Computed values

Formula  Symmetry  System  Functional  Remark  Surface formation energy [J m⁻²]
Cd3SeTe2(010) surface  Imm2  20.2 Å slab  bond-order (force field)  -  0.59
WAlCN(11-20) surface  P3m1  9.4 Å slab  PET-OMat-S (machine-learned potential)  -  1.60
Y2ScInN4  C2/m  (010) surface, 5.0 Å film  r2SCAN+D3(BJ)-ATM  -  2.68
C54 TiGe2(100) surface  Fddd  7.6 Å slab  PW91  doubtful: it includes the strain energy of another functional's geometry  1.43
SnGeO4(001) surface  P2_1/c  5.1 Å slab  MACE-MPA-0+D3(BJ) (machine-learned potential)  -  1.47
InSb-I(110) surface  -  7.0 Å slab  r²SCAN  -  0.47
B11 CuTi(100) surface  -  9.2 Å slab  GGA-PBE  doubtful: it includes the strain energy of another functional's geometry  1.97
dhcp La  P63/mmc  (0001) surface, 15.2 Å film  AM05  -  0.86
TiSiO4(100) surface  Cmmm  6.3 Å slab  WC  doubtful: it includes the strain energy of another functional's geometry  0.56
AuTeI(001) surface  P2_1/c  14.3 Å slab  GGA-PBEsol  -  0.25
CoPdO2 delafossite(11-20) surface  -  5.6 Å slab  LDA  doubtful: it includes the strain energy of another functional's geometry  1.97
fluorite-type CoSi2  Fm-3m  (111) surface, 15.3 Å film  PET-OMat-S (machine-learned potential)  -  1.28